Computed values

[r2SCAN] Sc5RhPd4 in P4/mmm, no. 123: formation enthalpy = -0.96 eV/atom
[r2SCAN+SOC] Ta4Nb2VC7 in R3m, no. 160, substitutional Sn impurity at the Ta site (Sn_Ta) (site 3 of 4), doped with 8.33% tin: DOS within ~0.4 eV of EF = 0.350 states/eV per atom
[r2SCAN] rocksalt SnSe: largest normal-mode wavenumber at the simulation cell's Brillouin-zone center = 82.14 cm⁻¹
[PET-MAD-S 1.6 (machine-learned potential)] SrCu in Pnma, no. 62, neutral vacancy on the Cu sublattice (V_Cu) (site 1 of 2), 32-site supercell, μ_Cu at the Cu-rich limit: energy of formation = 0.42 eV